With HSE06 band edges on the r2SCAN+rVV10 line-up, we obtain for a wurtzite Al0.75Sc0.25N(0001) capacitor with Ti-terminated TiB2(0001) electrodes under short-circuit boundary conditions (8 cation layers thick, ordered alloy with zigzag minority-cation chains, AlB2-type TiB2 strained to match the film, abrupt interfaces, single domain) (remark: this method missed its lab check; the electrode is strained by up to 6.8%) an electron barrier height for polarization directed away from the interface of 1.52 eV, a Φ_n (P pointing toward the interface) of 1.99 eV, a p-type Schottky barrier with polarisation pointing away from the interface of 3.60 eV and a Φ_p (P pointing toward the interface) of 3.13 eV.
Calculations on a shorted capacitor of tetragonal (P4mm) BaTiO3 (001) between Pt(001) electrodes (17 cation planes thick, ending in TiO2, at -3% biaxial strain, fcc Pt strained to fit the film, abrupt single-domain model) with r2SCAN+rVV10 (remark: the same calculation in HSE06 missed its lab check; a band edge is near the Fermi level in r2SCAN+rVV10, so carriers may spill into the film) yield an electron barrier height for polarization directed away from the interface of 0.64 eV, a Φ_n (P pointing toward the interface) of 0.01 eV, a p-type Schottky barrier with polarisation pointing away from the interface of 1.67 eV and a Φ_p (P pointing toward the interface) of 2.29 eV.
Calculations on a shorted FeCAP made of (111)-oriented Pca21 Hf0.5Zr0.5O2 and Ru(0001) electrodes (6 cation planes thick, ordered alloy, hcp Ru strained to fit the film, abrupt single-domain model, polarization counted from cubic fluorite, with 1/4 O removed for each outermost cation at its top interface, polarized toward the top interface) with RPBE on r2SCAN+rVV10 geometries (remark: the same calculation in HSE06 missed its lab check) yield an electron barrier height for polarization directed away from the interface of 1.60 eV, a Φ_n (P pointing toward the interface) of 1.67 eV, a p-type Schottky barrier with polarisation pointing away from the interface of 2.53 eV and a Φ_p (P pointing toward the interface) of 2.46 eV.
With PBEsol with a finer k-mesh on r2SCAN+rVV10 geometries, we obtain for a capacitor stack at 0 V (film: wurtzite Al0.86Sc0.14N (0001), both electrodes: Ru (0001)) (8 cation planes across the film, ordered cation sublattice with zigzag chains of the minority species, film's in-plane lattice imposed on hcp Ru, abrupt interfaces and a single domain assumed) (remark: the same calculation in HSE06 missed its lab check) an electron barrier height for polarization directed away from the interface of 1.60 eV, a Φ_n (P pointing toward the interface) of 1.92 eV, a p-type Schottky barrier with polarisation pointing away from the interface of 1.78 eV and a Φ_p (P pointing toward the interface) of 1.47 eV.